Calculated properties

Within LDA on r2SCAN+rVV10 geometries, a wurtzite Al0.67Sc0.33N(0001) capacitor with short-circuited Mo(110) electrodes (8 cation planes thick, ordered alloy with zigzag chains of the rarer cation, bcc Mo strained to fit the film, single domain, with In in place of all the outermost cations at its top interface, polarized toward the top interface) (remark: the same calculation in HSE06 missed its lab check; an interface reacted) is found to have an n-type Schottky barrier with polarisation pointing away from the interface of 0.62 eV, a Φ_n (P pointing toward the interface) of 0.81 eV, a depth of the valence-band maximum below the electrode Fermi level (P away from the interface) of 2.08 eV and a hole injection barrier at the electrode to which the polarization points of 1.90 eV.